First-principles data

## reaction O2* → 2 O* on Ru(10-15) precovered with 1.2 dmpd per nm², 1.69 nm² cell, dmpd: 2,4-dimethylpentadienyl
RPBE//rev-vdW-DF2 results
remark: an adsorbed state may be short-lived; it may split as it lands
E_TS − E_IS, with the adsorbed reactant as initial state: 0.02 eV